First-principles data

Crystal	Space group	Case	Method	Remark	Result
clean Ir(111) surface	-	N atom (in C6H18N3Ti; bonded to 2 C and Ti) of the adsorbed product of the step Ti(NMe2)4 → Ti(NMe2)3* + NMe2*, adsorbed at an areal density of 0.98/nm²	r2SCAN on r2SCAN+rVV10 geometries	the product may have lower forms; the hole is probably overscreened in this small cell	atoms-in-molecules (AIM) charge on N with the core vacancy present and its charge counted -1.18 e; Bader electrons gained by the adsorbate upon core-hole creation (overestimates the charge transfer) 0.73
SiO2 on the polar faces of Al0.25Ga0.75N	-	interstitial H (charge +1; 5.1 Å into the Al0.25Ga0.75N from the interface at the N face (000-1) of Al0.25Ga0.75N; nearest its centre are H at 0.0 Å, N at 1.0 Å and Ga at 2.0 Å) in a stack	PBEsol on HSE06 geometries	atoms' shifts narrowly missed their lab check; one small model of the interface	change in initial-state N 1s binding energy caused by the defect at one atom 2.7 Å from its centre 0.50 eV; change in initial-state N 1s binding energy caused by the defect at one atom 2.9 Å from its centre 0.50 eV; change in initial-state N 1s binding energy caused by the defect at one atom 3.0 Å from its centre 0.29 eV; change in initial-state N 1s binding energy caused by the defect at one atom 3.1 Å from its centre 0.29 eV; change in initial-state Ga 2p binding energy caused by the defect at one atom 3.2 Å from its centre 0.32 eV; change in initial-state N 1s binding energy caused by the defect at one atom 3.2 Å from its centre 0.28 eV
orthorhombic ZrSi2	Cmcm, #63	C49 structure, axes c < a < b, in tension along [100], other stresses relaxed	r2SCAN	past the first instability in r2SCAN	transverse strain ε⊥ orthogonal to [010] and the load under an applied tensile strain of 25% -4.8 %
ZnO	-	Cu–Sn complex (Cu(Zn)–Sn(Zn)), charge +2, spin 1/2, about C1 symmetry, nucleus: Cu with 4 O at 1.89 to 2.30 Å, part of the defect and with the most spin	PBEsol on HSE06 geometries	transition-metal guests' couplings missed their lab check; much of the isotropic part may be the PAW potential's error; the orbital term is left out, and may be large	Fermi contact contribution to the ⁶³Cu hyperfine coupling -172 MHz
monoclinic ZnGaInO4	P2/m, #10	Hf–vacancy complex (Hf(In)–Vac(Ga)), ordered cation arrangement, at the In site with 6 O nearest neighbours, mean distance 2.19 Å, net magnetization 3 μB in charge state +3 and 2 μB in charge state +2	r2SCAN	the same atoms are lower as another defect; the spin is unsure; one charge would lose its carrier to a band; one vibration describes it poorly; such values missed their lab check	Huang–Rhys factor in charge state +3, starting from the geometry of charge state +2 21; accepting-mode phonon energy ħΩ for charge state +3, along the +3/+2 configuration coordinate 19 meV; accepting-mode phonon energy ħΩ for charge state +2, along the +3/+2 configuration coordinate 18 meV
the aqueous cleavage of the Si-H bond of SiH(NH2)2-H (a cluster model of hydrogen-rich nitride or polysilazane) by water	-	3 further explicit waters, in pure water, associative path	ωB97M-V/C-PCM//B3LYP-D4	this method missed its lab check	Gibbs energy of the fourth transition state relative to the separated reactants (Si-O forms and 2 H transfers, 25 °C) 51.4 kJ/mol; Gibbs free energy of the fourth intermediate (adduct) relative to the separated reactants at 25 °C -28.0 kJ mol⁻¹; ΔG of TS5 (Si–H cleavage) vs. separated reactants at 25 °C 40.4 kJ mol⁻¹; Gibbs energy of the fifth intermediate relative to the separated reactants (with the bond broken and a new group on the center, 25 °C) 5.5 kJ/mol; free energy of the sixth TS referenced to infinitely separated reactants (H transfer) at 25 °C 11.6 kJ mol⁻¹; G(product complex) − G(separated reactants) at 25 °C -87.4 kJ mol⁻¹
cubic AlSc	Pm-3m, #221	Ni diffusion via vacancies, Sc-site substitutional–vacancy pair, vacancy also on the Sc site	optB86b-vdW on r2SCAN geometries	not checked against measurements; the whole cell distorts, so it may depend on the cell's size; an upper bound; activation energies built on it missed their lab check	activation energy for migration in three dimensions 1.71 eV; E_saddle,max (solute hops) − E_min (solute–vacancy pair) 1.36 eV
TiN(001)/amorphous Al2O3/TiN(001)	-	O atom (bonded to 3 Al at 1.77 to 1.87 Å; 3.3 Å from the defect's centre; 5.4 Å into the amorphous Al2O3 from the electrode's outer plane) at an O vacancy (2.2 Å into the amorphous Al2O3 from the electrode's outer plane) in a stack	LAK ΔSCF on r2SCAN geometries	atoms' shifts narrowly missed their lab check; one small model of the interface; the stack has a lower, rebuilt form; the shift's zero is unsure by a few tenths of an eV	O 1s binding energy minus its average over sites 3 to 5.5 Å from the metal in amorphous Al2O3 without the defect -0.19 eV